First-principles data

Task: estimate the PBEsol result for TiW2C2 in Immm.
Answer: lowest q = 0 optical phonon frequency ν_opt (minus sign if imaginary) 159.5 cm^-1

Task: estimate the PET-MAD-S 1.6 (machine-learned potential) result for Cs2K2CdP2 in R-3m.
Answer: lowest q = 0 optical phonon frequency ν_opt (minus sign if imaginary) 39.65 cm^-1, mean κ_lat (T = 300 K) 0.712 W/(m·K), lattice contribution to the thermal conductivity normal to the c axis at 300 K 0.777 W/(m·K), phonon thermal conductivity along the c-axis at 300 K 0.581 W/(m·K) and Tr(κ_L)/3 at 300 K with zero isotopic mass variance 0.713 W/(m·K)

Task: estimate the PBEsol result for Be4ZrTi in Immm (-1% isotropic strain within the (001) plane).
Answer: lowest q = 0 optical phonon frequency ν_opt (minus sign if imaginary) 90.80 cm^-1

Q: What does PBEsol give for In2TeS in Pmn21 (+2% [001] uniaxial strain) (remark: doubtful: it relaxed to a cell whose proportions differ from the given one's by over 8%)?
A: The lowest q = 0 optical phonon frequency ν_opt (minus sign if imaginary) is 33.16 cm^-1, the mean electronic dielectric constant ε_∞ is 15.87 and the directionally averaged long-wavelength refractive index is 3.984.

Q: What does r2SCAN+D3(BJ) give for PdPbS4 in C2/m (on the lattice of PdSnS4)?
A: The lowest q = 0 optical phonon frequency ν_opt (minus sign if imaginary) is 85.40 cm^-1.

Q: What does PET-OMat-S+D3(BJ) (machine-learned potential) give for Mn2CoAl in F-43m (-3% isotropic strain within the (110) plane)?
A: The lowest q = 0 optical phonon frequency ν_opt (minus sign if imaginary) is 247.3 cm^-1.

Q: What does PBEsol give for RbYIn2F6 in R3?
A: The lowest q = 0 optical phonon frequency ν_opt (minus sign if imaginary) is 39.96 cm^-1, the mean electronic dielectric constant ε_∞ is 2.854, the directionally averaged long-wavelength refractive index is 1.690 and the refractive index difference n_e − n_o is 0.011.

Task: estimate the r²SCAN result for Co4Ti3Ni in Im-3m.
Answer: lowest q = 0 optical phonon frequency ν_opt (minus sign if imaginary) 70.37 cm^-1